Computed values

At the r²SCAN+rVV10+SOC level, the (100) face of La3GeN (P4/mbm, no. 127) (10.5 Å thick film) shows a work function φ of 2.24 eV.

According to HSE, the (100) surface of CaPd2SiP (I4mm) (8.2 Å film) has a work function φ of 4.16 eV.

At the HSE level, the (100) face of Sr2Sc2Bi2S (I4/mmm, no. 139) (9.7 Å thick film) shows a work function φ of 2.85 eV.

At the vdW-DF-cx level, the (10-10) face of Mg3ZnAl3Ge2 (P-62m, no. 189) (11.7 Å thick film) shows a work function φ of 3.83 eV.

According to r²SCAN, the (110) face of ScHfGe4 (Amm2, no. 38) (8.0 Å thick film) has a work function φ of 4.23 eV.

According to HISS, the (100) face of Pt3Cu4 (I4/mmm, no. 139) (6.8 Å thick film) has a work function φ of 4.62 eV.

At the MGGAC level, the (10-10) face of Ca2Ag6Zn (P-3m1, no. 164) (10.1 Å thick film) shows a work function φ of 3.29 eV.

At the vdW-DF-cx level, the (101) face of Ir4Cu (I4/m, no. 87) (6.4 Å thick film) shows a work function φ of 4.51 eV.